At the harmonic transition-state theory on optB88-vdW//rev-vdW-DF2 level, Co(TMEDA)Cl2* + SiH3* → Co(TMEDA)Cl* + SiH3Cl* on Si-terminated CoSi2(111) (tmeda: tetramethylethylenediamine) (remark: the same calculation in rev-vdW-DF2 missed its lab check on barriers; only an estimate, as no saddle converged) shows a 200 °C forward rate constant per site at unit coverages, log10(k/s⁻¹) of 7.8, a 300 °C forward rate constant per site at unit coverages, log10(k/s⁻¹) of 8.4 and a 400 °C forward rate constant per site at unit coverages, log10(k/s⁻¹) of 8.9.